At the DFT-HSE06 level, Sn substituting for V in a sheet of PtV2S6 (1 in 6) shows a density of states within about 0.4 eV of the Fermi level of 0.149 states/eV per atom.
At the DFT-HSE06 level, Cd_Mg in Mg6NSi2 [#225] (1 in 48) (remark: doubtful: it includes the strain energy of another functional's geometry) shows a substitution energy of 0.93 eV.
At the DFT-r2SCAN level, C40 NbSi2 shows a density of states within about 0.2 eV of the Fermi level of 0.352 states/eV per atom.
At the DFT-HSE06 level, a (100) film of Ag8Ge (about 9 Å thick, with Zn for the outermost Ag) shows a density of states within about 0.2 eV of the Fermi level of 0.217 states/eV per atom.
According to DFT-r2SCAN, a (001)-oriented surface of Bi2HgSn2 [#2] (11.5 Å film) has a density of states within about 0.2 eV of the Fermi level of 0.529 states/eV per atom.
At the r2SCAN+SOC level, the (110) surface of Ba4CaAg [P4/mmm] (5.8 Å film) (remark: doubtful: it includes the strain energy of another functional's geometry) shows a surface energy of 0.34 J/m².
At the DFT-PBEsol level, Pb_Hf (3-fold site) in Hf3N4Sc2 [#164] (1 in 12) shows a substitution energy of 3.14 eV.
According to DFT-HSE06, GeNSc4Sn [#63] has a density of states within about 0.4 eV of the Fermi level of 0.579 states/eV per atom.
According to DFT-PBEsol, a (111) film of In2NTi6 (about 10 Å thick (on the ordered crystal's own axes), with Al for the outermost In) has a net moment of 0.31 μB per atom.
At the DFT (LDA) level, a (100)-oriented surface of Cl5Cs2MoO [#107] (7.2 Å film) shows an electron affinity of 4.62 eV.
According to GW (G₀W₀@r2SCAN), LiSe2Tl [#122] has a theoretical widest gap near the Fermi level of 1.782 eV and a theoretical gap between filled and empty levels of 1.782 eV.
At the DFT-HSE06 level, Zr_Hf in Ag3HfS4 [#215] (1 in 4) shows a substitution energy of -0.01 eV.
According to DFT-HSE06, a (101) film of Co2Ni4Zr (about 11 Å thick (on the ordered crystal's own axes)) has a density of states within about 0.2 eV of the Fermi level of 0.369 states/eV per atom, a spin polarisation near the Fermi level of -20.00 % and a largest spin moment on one atom of 2.307 μB.
At the optB88-vdW level, V_Pd⁰ in CuPdTe4 [#10] (24-atom cell) (remark: doubtful: the cells may differ in a second way, such as a distortion that only some of them made, so their differences needn't come from the stated change) shows a density of states within about 0.4 eV of the Fermi level of 0.512 states/eV per atom.
According to SOGGA, Cl_O (1-fold site) in a sheet of CuO4S (1 in 16) (remark: not the ground state; doubtful: it includes the strain energy of another functional's geometry) has a substitution energy of 0.95 eV.
At the DFT-PBEsol level, a (101)-oriented surface of Mg2Sc2Zr [#139] (9.5 Å film) shows a surface energy of 1.35 J/m².
At the DFT-r2SCAN level, V_S⁰ (next to 3 Cd and 1 Hg) in BeCdHgS3 [#156] (24-atom cell, from the pure elements) (remark: doubtful) shows a defect formation energy of 1.67 eV.
At the SevenNet-l3i5 (machine-learned potential) level, V8Cr3W [C2/m] shows a volume of 13.1 Å³ per atom.
According to DFT (LDA), As_Ge in Cu2Ge2Mg2Y [#166] (1 in 14) (remark: doubtful: it includes the strain energy of another functional's geometry) has a substitution energy of 0.01 eV.
According to DFT-PBEsol, V_F⁰ (site 1 of 3) in a sheet of F8MgSb2 (33-atom cell) has an ionization potential of 4.09 eV.
At the DFT-r2SCAN level, a (101)-oriented surface of In5SrY4 [#123] (11.1 Å film) shows a mean distance to the nearest neighbour of 3.199 Å, a distance between the film's outermost nuclei of 10.07 Å and a shortest distance between two atoms of 3.091 Å.
At the DFT-r2SCAN level, Ca_Pd in L12 Pd3Sn (1 in 24) shows a lattice constant a of 4.032 Å, a mean distance from the doped site to its 12 nearest neighbours of 2.914 Å and a change in volume per atom of 2.213 %.
At the DFT (LDA) level, Ca2Zn3Ge [Pmc21] (remark: doubtful: it includes the strain energy of another functional's geometry) shows an energy of formation of -0.40 eV per atom.
According to DFT-r2SCAN, a (001)-oriented surface of perovskite O3VY [#62] (7.8 Å film) has a mean distance to the nearest neighbour of 2.011 Å, a distance between the film's outermost nuclei of 6.877 Å and a shortest distance between two atoms of 1.885 Å.
At the DFT-HSE06 level, the (100) surface of Y6BS5 [C2/m] (9.4 Å film) (remark: doubtful: it includes the strain energy of another functional's geometry) shows a surface energy of 1.26 J/m².
At the DFT-PBEsol level, Au8Ga3Sn2 [#12] shows a lowest optical phonon at the zone centre (negative if imaginary) of 31.57 cm⁻¹.
According to DFT (LDA), a sheet of S4Se2Sn3 [#12] (2 layers) has a theoretical band gap of 0.84 eV.
At the DFT-HSE06 level, Cd_In in ordered In0.5Ga0.5AlO3 [#148] (1 in 4) shows a substitution energy of 3.76 eV.
According to rev-vdW-DF2, Ni3PtO8 [P-3m1] has a volume of 10.4 Å³ per atom.
At the BEEF-vdW level, V_Rh⁰ in O5PRh [#15] (28-atom cell, from the pure elements) (remark: doubtful: it includes the strain energy of another functional's geometry) shows a defect formation energy of 6.63 eV.
According to DFT-r2SCAN, U_i⁰ in Al3NiRu2U3 [#157] (27-atom cell) has a density of states within about 0.4 eV of the Fermi level of 1.078 states/eV per atom, a spin polarisation near the Fermi level of 39.11 %, a net spin moment of the cell of 22.25 μB and a largest spin moment on one atom of 2.210 μB.
At the DFT-PBEsol level, C4MoTaZr2 [#10] shows a theoretical band gap of 0.00 eV.